Simulation summary

We ran HSE06 ΔSCF on a Si atom (bonded to 3 O at 1.61 to 1.64 Å and 1 C at 1.90 Å; 2.4 Å from the defect's centre; 1.2 Å into the amorphous SiO2 from the interface at the C face (000-1) of 4H-SiC) at interstitial C (charge -1; spin moment 1 μB; 1.8 Å into the amorphous SiO2 from the interface at the C face (000-1) of 4H-SiC) in a stack of SiO₂/4H-SiC (polar faces) (remark: atoms' shifts narrowly missed their lab check; one small model of the interface; the mean of any spin-split line; the frozen core made Si's shifts 12% too large in test molecules; includes this model's interface dipole) and found that its Si 2p BE shift (reference: mean peak position inside defect-free 4H-SiC) is 0.65 eV. We ran HSE06 hybrid DFT on a H interstitial neighboring an As dopant on a N site (Hᵢ–As_N) in hexagonal GaN (ground-state structure at each charge state q) (remark: not checked against measurements) and found that its ΔE^f (q = +1, EF = Ev, hydrostatic, ΔV/V0 = -1.5%) is 416 meV, its ΔE^f (q = +1, EF = Ev, hydrostatic, ΔV/V0 = +1.5%) is -413 meV, its ΔE_form (-2% biaxial strain, (001) plane, q = +1, EF at VBM) is 1034 meV, its ΔE_form (+2% biaxial strain, (001) plane, q = +1, EF at VBM) is -920 meV, its formation enthalpy change of the defect in charge state +1 with uniaxial loading along [100] to -1% strain, preferred orientation, Fermi energy at the valence-band edge is 187 meV and its formation enthalpy change of the defect in charge state +1 with uniaxial loading along [100] to +1% strain, preferred orientation, Fermi energy at the valence-band edge is -164 meV. We ran HSE06 on r²SCAN geometries on a Zn atom (bonded to 5 O; 3.49 Å from the defect) at interstitial H (charge -1; as a hydroxyl; nearest metals Ga at 2.4 Å, In at 2.5 Å, Zn at 2.5 Å, In at 2.8 Å and In at 2.8 Å) in non-crystalline InGaZnO₄ formed by cooling at 270 kelvin per picosecond (remark: such values missed their lab check; a learned potential made the glass; metals trap two of the electrons, and in HSE06 such forms are almost never as stable as charge +1; includes a lasting rearrangement of the glass; the sign means little, as η is near 1) and found that its zinc-67 quadrupolar coupling C_Q is 12.8 MHz. When polar orthorhombic (Pca21) ZrO2 with Bi on 6.25% of the cation sites and compensating vacancies on 1.56% of the O sites (stress-free, one quasi-random Zr30Bi2O63 cell, uniform polarization reversal through the tetragonal structure) is calculated with HSE06 on r²SCAN+rVV10 geometries, the computed band-gap energy (at the transition state) is 3.51 eV. We ran ωB97X-D3(BJ) on gaseous HfCl2(NMe2)2⁺ (doublet, cation of: dichlorobis(dimethylamido)hafnium) and found that its q_Hirshfeld(Hf) is 0.77 e, its Hirshfeld charge q(Cl) per atom is -0.14 e, its lowest Hirshfeld charge on a single dimethylamido ligand is 0.10 e, its maximum dimethylamido ligand charge (Hirshfeld) is 0.42 e, its Hirshfeld Nα − Nβ for the Hf atom is -0.04 and its Hirshfeld atomic spin population of each Cl is 0.00. We ran PBE0-D3(BJ) on the gas-phase reaction Ru(dmap)3 → Ru(dmap)2 + dmap (dmap: 1-dimethylamino-2-propoxo) and found that its interatomic distance from ruthenium to the oxygen atom of the leaving ligand in the reactant is 2.022 Å, its interatomic distance from ruthenium to the nitrogen atom of the leaving ligand in the reactant is 2.300 Å, its summed Wiberg-Mayer bond order to the departing ligand is 0.79, its net Bader charge on the leaving group in the reactant is -0.55 e and its electronic dissociation energy to frozen fragments is 478 kJ/mol. We ran scalar-relativistic r²SCAN on a neutral Nb atom interacting with a neutral Ta atom in vacuum (lowest electronic state found, head-on collision, vs. center-of-mass energy) (remark: not checked against measurements; lacks spin-orbit coupling, which matters here) and found that its r_min at 1 eV is 1.701 Å, its r_min at 3 eV is 1.650 Å, its r_min at 10 eV is 1.532 Å, its r_min at 30 eV is 1.368 Å and its r_min at 100 eV is 1.146 Å. When wurtzite Al₀.₆₇Sc₀.₃₃N alloyed with Y at 16.7% of the cation sites ((0001) thin film under +2% biaxial strain, one quasirandom Al₂₄Sc₁₆Y₈N₄₈ supercell, monodomain state) is calculated with r²SCAN+rVV10, the frozen-ion piezoelectric stress coefficient e33 is -0.30 C/m2, the e33, ionic part is 3.85 C/m2 and the clamped-ion component C33 of the elastic tensor is 314 GPa. We ran B2GP-PLYP-D3(BJ)//ωB97X-D3(BJ) on gaseous In(CH2tBu)Cl2 (name: dichloro(neopentyl)indium) (remark: not checked against measurements; the ion is at best metastable) and found that its adiabatic ionization potential is 9.16 eV. We ran PBE0-D3(BJ) on gaseous [GaCl2(OAc)]2 and found that its through-space distance between the two central atoms is 4.142 Å. When the reaction Si-N + H2 → Si-H + H-N of one molecule with one Si-N bond in non-crystalline Si₂N₂O (at one 1.88 Å bond picked for a low transition state and for a low product, with the attacked Si bonded to 4 N, and the leaving N to 3 Si at angles of 89° and 156° to the bond, with the molecule beside it, before it reacts) is calculated with r²SCAN+rVV10 (remark: a learned potential made the glass), the partial charge of the attacked silicon from Bader analysis is 3.02 e, the AIM charge on the departing nitrogen atom is -2.25 e, the net Bader charge on the reacting molecule's attacking H is 0.04 e and the net atomic charge of the transferred H from Bader analysis is -0.06 e. We ran r²SCAN on HSE06 geometries on O on C's site next to a vacancy of Si in 4H-SiC (P63mc) (4H polytype, charge -1, spin 1/2, on the hexagonal site of C and the quasi-cubic site of Si, about C1 symmetry, nucleus: Si with 4 C at 1.83 to 1.91 Å, 1.83 Å from the atom with the most spin) and found that its atomic spin population (Voronoi partitioning) is 0.001 electrons. When Rh_6 cluster on bare TaN(100) with a distorted cubic structure of the substrate (most stable cluster geometry obtained, surface reaction not included) is calculated with r²SCAN+rVV10 (remark: this method missed its lab check; rests on an intact structure that is metastable against reacting with the surface; the program warned about an electronic state; the slab's magnetism may be an artefact; a soft, vacancy-free slab, unlike the real crystal), the energy gain per atom on clustering of isolated adatoms (positive if clustering is favorable) is 0.53 eV, the E_f/atom, referenced to the bulk metal is 0.78 eV, the average energy per atom needed to remove all atoms of the cluster from the surface to vacuum as free atoms is 5.01 eV, the reaction energy for dissociation into adsorbed fragments of 4 and 2 atoms is 1.51 eV and the reaction energy for dissociation into adsorbed fragments of 3 and 3 atoms is 2.10 eV. We ran HSE06 hybrid DFT on vacancy-compensated Zn-doped Pca2₁ ZrO₂, Zn on 9.38% of cation sites and vacancies on 4.69% of O sites (0 GPa, Zr₂₉Zn₃O₆₁ quasirandom supercell, single configuration) (remark: not checked against measurements) and found that its computed band-gap energy (counting any defect levels) is 5.15 eV. When an O atom (neighbours Zn at 2.05 Å (which has 4 O), In at 2.16 Å (5 O), In at 2.28 Å (5 O), In at 2.38 Å (5 O); 2.35 Å from the defect) with the most spin in its sphere at interstitial H (charge 0; as H on metal; nearest metals Zn at 1.7 Å, In at 2.0 Å, Zn at 3.1 Å, In at 3.2 Å and Ga at 3.3 Å) in a-In–Ga–Zn–O with cation ratio In:Ga:Zn = 2:1:2 is calculated with LAK on r²SCAN geometries (remark: a learned potential made the glass; the structure isn't a minimum in HSE06; this form is never the stable one in HSE06), the A_iso(¹⁷O) is -41.0 MHz, the smallest-magnitude principal component of the oxygen-17 hyperfine interaction is -9.0 MHz, the intermediate-magnitude ¹⁷O A-tensor principal component is -9.0 MHz and the principal ¹⁷O HFCC (largest in magnitude) is -104 MHz. When perovskite RbTaO3 (stress-free, space group Pm-3m, pseudocubic axes a ≤ b ≤ c, single domain at 0 K and fixed strain) is calculated with DFT-LDA (remark: the same calculation in r2SCAN+rVV10 missed its lab check; a very soft mode makes the permittivity uncertain along one axis; functionals disagree over twofold along one direction; functionals disagree on whether it's polar; the soft mode is very sensitive to the pseudopotentials), the isotropic average of the static dielectric tensor is 1070, the static εr (E ∥ a) is 930, the εb(0) is 1140 and the static dielectric constant along c is 1140. We ran r²SCAN+rVV10 on a shorted capacitor of polar (Pca21) Hf0.5Zr0.5O2 (001) between Pt(110) electrodes (8 cation planes thick, ordered alloy, fcc Pt strained to fit the film, abrupt single-domain model, polarization counted from cubic fluorite, at the interface that the polarization points toward) (remark: not checked against measurements; the electrode is strained by up to 5.7%; an electrode reconstructed; the film reconstructed here) and found that its interface distance d from the film's terminal cations to the electrode's first atomic layer is 2.31 Å, its rumpling of the electrode's first atomic plane is 0.53 Å, its QTAIM charge per unit area on the closer half of the electrode is -2.64 e/nm², its mean O Bader charge (outermost O sites of the film) is -1.22 e and its Δz_max of the film's O beyond its outermost cations is 0.55 Å. We ran ωB97M-V//ωB97X-D3(BJ) on the gas-phase dissociation Fe(iPr-amd)⁻ → Fe⁻ + iPr-amd (iPr-amd: N,N'-diisopropylacetamidinato) (remark: not checked against measurements) and found that its fragmentation energy at 0 K is 3.11 eV. When a free-standing (001) film of 7 cation layers cut from tetragonal (P42/nmc) ZrO2 (indexed on a 3.6 × 3.6 × 5.2 Å cell, bare) is calculated with PBEsol on r²SCAN+rVV10 geometries (remark: not checked against measurements), the specific surface energy (mean of both faces) is 1.35 J m⁻², the relative energy with the bulk monoclinic (P21/c) phase set to zero is 390.3 meV per cation, the energy of the parent bulk crystal relative to the bulk monoclinic (P21/c) phase is 78.7 meV per cation and the absolute difference in E_vac between the top and bottom surfaces is 0.01 eV. When the transition state for gas-phase addition of HCl to MoOCl₄ to form Mo(OH)Cl₅ (reaction path with 2S+1 = 1) is calculated with ωB97X-D3(BJ), the magnitude of the imaginary wavenumber is 1214 1/cm and the net Hirshfeld charge on the first reactant moiety is 0.04 e. When the step in which adsorbed NH₂ and adsorbed O react to give adsorbed NH and adsorbed OH on Rh(211) is calculated with rev-vdW-DF2, the r(N···H) of the scissile bond in the transition structure is 1.39 Å, the dTS(H-O), forming bond is 1.13 Å, the absolute value of the transition-state imaginary frequency, frozen slab is 787 1/cm, the transition-state net Bader charge of the adsorbate is -0.93 e and the ZPE correction to Ea,fwd is -0.15 eV. When a Ti interstitial (Tiᵢ) in β-N₄Si₃ (spin-polarized, total moment 3 μB at charge state +1 and 2 μB at charge state 0) is calculated with HISS (remark: one charge is never the lowest (negative U); such values missed their lab check), the photon energy of vertical emission on electron capture at charge +1, if radiative is 0.13 eV, the vertical optical transition energy for electron ionization at q = 0 is 1.51 eV, the vertical emission energy for radiative hole capture at charge state 0 is 5.12 eV and the vertical excitation energy from the VBM to the defect level, initial charge state +1 is 6.49 eV. We ran r2SCAN meta-GGA on an In atom (with a share of the trapped electrons; neighbours O at 2.13, 2.14 and 2.26 Å; nearest metal Zn at 2.57 Å; 2.4 Å from the defect) at interstitial H (charge -1; as a hydroxyl; nearest metals In at 2.4 Å, In at 2.5 Å, Ga at 2.6 Å, Zn at 2.7 Å and Zn at 2.8 Å) in a-In–Ga–Zn–O with cation ratio In:Ga:Zn = 3:1:2 (remark: such values missed their lab check, which had only other elements; a learned potential made the glass; metals trap two of the electrons, and in HSE06 such forms are almost never as stable as charge +1) and found that its ¹¹⁵In nuclear quadrupole coupling constant (C_Q) is -410 MHz and its EFG asymmetry parameter η is 0.55. When the aqueous half-reaction [WO2Cl2(H2O)2] + H⁺ + e⁻ ⇌ [WOCl2(OH)(H2O)2] is calculated with r²SCAN-D4/SMD//B3LYP-D4 with no outer waters (remark: the same calculation in ωB97M-V/SMD missed its lab check; the method's mean absolute error on like measurements is 0.26 V), the E°_red (vs. SHE) is -0.32 V.